Calculated properties

Calculations on the S_{P} defect in orthorhombic HgPbP14 (Pnma) (8d (0.14, 0.05, 0.14), at the defect's most favourable chemical potentials) with r2SCAN with HSE06 band edges (remark: further charges may be stable) yield a formation energy with the Fermi level at midgap of 0.73 eV.

With DFT (r2SCAN), we obtain for YRuO3 (Pnma) a shortest Ru–O bond length of 2.02 Å and a shortest Y–O bond length of 2.24 Å.